NiPbF6 (R-3), (10-10) surface, 4.5 Å film by r2SCAN meta-GGA → surface energy 0.43 J/m2
CoPt2 (I4/mmm), (110) surface, 7.6 Å film by PET-OMat-S (machine-learned potential) → surface energy 2.16 J/m2